First-principles data

The (Nb_Hf–F_i) defect complex in monoclinic HfO2 (charge -1, spin 1/2, about C1 symmetry, nucleus: Hf with 7 O at 2.05 to 2.26 Å, 3.42 Å from the atom with the most spin) was studied in r2SCAN on HSE06 geometries (remark: hardly checked against measurements for such a metal; the isotropic part lacks core polarization), where its isotropic hyperfine coupling constant of ¹⁷⁷Hf equals 7.75 MHz and its ¹⁷⁷Hf anisotropic hyperfine parameter b (A∥ = a + 2b) equals 0.58 MHz.